Ag3Ga3O12Te2 (space group Ia-3d, #230) was studied in r²SCAN, where its shear modulus equals 50 GPa and its Young's modulus equals 132 GPa.

HfIr6Ta (space group Fm-3m, #225) was studied in r²SCAN, where its shear modulus equals 200 GPa and its Young's modulus equals 498 GPa.

Within r²SCAN, AlCuLi (space group Imma, #74) is found to have a shear modulus of 49 GPa and a Young's modulus of 120 GPa.

CsZr3Ta6N12 (space group P-31m) was studied in r²SCAN, where its shear modulus equals 45 GPa and its Young's modulus equals 117 GPa.

Within r²SCAN, La2N4ScZr (space group Imma, #74) is found to have a shear modulus of 105 GPa and a Young's modulus of 262 GPa.

Within r²SCAN, KHf5Se8 (space group C2/m) is found to have a shear modulus of 28 GPa and a Young's modulus of 72 GPa.

C9Sc4V6 (space group P2/m, #10) was studied in r²SCAN, where its shear modulus equals 155 GPa and its Young's modulus equals 378 GPa.

Within r²SCAN, BBi2Hf2 (space group R-3m, #166) is found to have a shear modulus of 20 GPa and a Young's modulus of 51 GPa.

Within r²SCAN, BiC2TaTi2 (space group P6_3/mmc, #194) is found to have a shear modulus of 79 GPa and a Young's modulus of 203 GPa.

Within r²SCAN+U, NiO3Sr (space group P6_322, #182) is found to have a shear modulus of 50 GPa and a Young's modulus of 129 GPa.

Al2AsInP2 (space group Cmc2_1, #36) was studied in r²SCAN+rVV10, where its shear modulus equals 41 GPa and its Young's modulus equals 106 GPa.

beta-SnF2 (space group P212121) was studied in r²SCAN, where its shear modulus equals 5 GPa and its Young's modulus equals 14 GPa. As measured, SnF2 (monoclinic, C2/c) has a shear modulus of 12.06 GPa (single crystal, 293 K, Hill average of single-crystal constants, ultrasonic pulse).

Within r²SCAN, Sn3NbOF11 (space group P1) is found to have a shear modulus of 10 GPa and a Young's modulus of 26 GPa.

CdHgTe2 (space group I-42d, #122) was studied in r²SCAN+rVV10, where its shear modulus equals 13 GPa and its Young's modulus equals 36 GPa.

Within r²SCAN, AgFeO2 (space group Pna2_1, #33) is found to have a shear modulus of 16 GPa and a Young's modulus of 45 GPa.

Within r²SCAN+rVV10, Bi6C14Cs2Pb (space group Pm, #6) is found to have a shear modulus of 30 GPa and a Young's modulus of 75 GPa.

KNaCdTe2 (space group Cmc21) was studied in r²SCAN+rVV10, where its shear modulus equals 13 GPa and its Young's modulus equals 32 GPa.

Ag6F36Mn5Po (space group P1, #1) was studied in r²SCAN+U, where its shear modulus equals 8 GPa and its Young's modulus equals 22 GPa.

Within r²SCAN, Ba3Ge4 (space group Cmcm, #63) is found to have a shear modulus of 19 GPa and a Young's modulus of 47 GPa.

Within r²SCAN, BeF4Hg (space group Cmcm, #63) is found to have a shear modulus of 18 GPa and a Young's modulus of 49 GPa.

Nb3Pd (space group Pm-3n, #223) was studied in r²SCAN, where its shear modulus equals 77 GPa and its Young's modulus equals 204 GPa.

Within r²SCAN+U, AuCrO2 (space group R-3m, #166) is found to have a shear modulus of 62 GPa and a Young's modulus of 167 GPa.

Within r²SCAN, Ti3TaNbC4N (space group Cm) is found to have a shear modulus of 215 GPa and a Young's modulus of 517 GPa.

Within r²SCAN, Al2OSi (space group R-3m, #166) is found to have a shear modulus of 39 GPa and a Young's modulus of 101 GPa.

Tl3BaCdTa3O14 (space group R-3m) was studied in GGA-PBEsol, where its shear modulus equals 64 GPa and its Young's modulus equals 167 GPa.

Within r²SCAN, Ba5F2Nb14O23Sc2 (space group I4/mmm, #139) is found to have a shear modulus of 93 GPa and a Young's modulus of 234 GPa.

Within r²SCAN, B4CdMo4Sn (space group I-42m, #121) is found to have a shear modulus of 104 GPa and a Young's modulus of 264 GPa.

Ge11Mg4Se24Sn (space group P312, #149) was studied in r²SCAN+rVV10, where its shear modulus equals 19 GPa and its Young's modulus equals 49 GPa.

Within r²SCAN+rVV10, AsB2P (space group P3m1, #156) is found to have a shear modulus of 155 GPa and a Young's modulus of 350 GPa.

AlBaNaO6W (space group F-43m, #216) was studied in r²SCAN, where its shear modulus equals 109 GPa and its Young's modulus equals 273 GPa.

Within r²SCAN, Ba3O9Os2Zn (space group P-3m1, #164) is found to have a shear modulus of 72 GPa and a Young's modulus of 188 GPa.

Within r²SCAN, Si3TeTi5 (space group P2_1/c, #14) is found to have a shear modulus of 82 GPa and a Young's modulus of 202 GPa.